First-principles data

## cadmium chloride (CdCl2), two-dimensional structure, -0.8% in-plane biaxial strain
HSE results
calculated bandgap: 5.27 eV

## gallium aluminum nitride (Ga3AlN4) in Pm, strained +1.5% in shear between [010] and [001]
LDA results
hole effective mass (harmonic mean over directions): 0.577 m₀

## intermetallic HfTa in Cmmm
MS2 results
average DOS within approximately ±0.2 eV of the Fermi level: 1.593 states/eV per atom

## WTaS3Se in P3m1
PBE+D3(BJ) results
average DOS within approximately ±0.2 eV of the Fermi level: 0.408 states/eV per atom
direction-averaged ω_p: 2.311 eV
Drude plasma frequency for light polarized in the basal plane: 2.708 eV
ħω_p,c: 1.162 eV
direction-averaged resistivity scaling figure of merit (ρ_0λ): 28.71 10⁻¹⁶ Ω m²
(ρλ)_ab: 20.57 10⁻¹⁶ Ω m²